Computed values

* Y2PtAs2 (Ibam, no. 72): the RPA on formation and cohesion (on r2SCAN's orbitals) (remark: from grey As) formation energy in the random phase approximation -1.33 eV atom⁻¹
* LiLa3HfTiO9 (P1, no. 1): the RPA on formation and cohesion (on r2SCAN's orbitals) (remark: from hcp Ti) formation energy in the random phase approximation -3.52 eV atom⁻¹
* Sc4PdPt (Pmc2_1, no. 26): the RPA on formation and cohesion (on r2SCAN's orbitals) formation energy in the random phase approximation -0.81 eV atom⁻¹, RPA cohesive energy 4.96 eV atom⁻¹
* B6As (Cmcm, no. 63): the RPA on formation and cohesion (on r2SCAN's orbitals) (remark: from grey As) formation energy in the random phase approximation -0.20 eV atom⁻¹
* rock-salt MgSe: the RPA on formation and cohesion (on r2SCAN's orbitals) formation energy in the random phase approximation -1.53 eV atom⁻¹, RPA cohesive energy 3.40 eV atom⁻¹; vs measured: formation enthalpy -1.41 eV/atom (NaCl type (B1), 298 K); MgSe (phase not stated): cohesive energy 662 kJ/mol (heats of formation)
* HfTaIr6 (Fm-3m, no. 225): the RPA on formation and cohesion (on r2SCAN's orbitals) formation energy in the random phase approximation -0.80 eV atom⁻¹, RPA cohesive energy 8.04 eV atom⁻¹
* LaPtAl (P-6m2, no. 187): the RPA on formation and cohesion (on r2SCAN's orbitals) formation energy in the random phase approximation -0.95 eV atom⁻¹
* anti-Ruddlesden-Popper Ca4Sb2O (I4/mmm): the RPA on formation and cohesion (on r2SCAN's orbitals) formation energy in the random phase approximation -1.81 eV atom⁻¹, RPA cohesive energy 3.83 eV atom⁻¹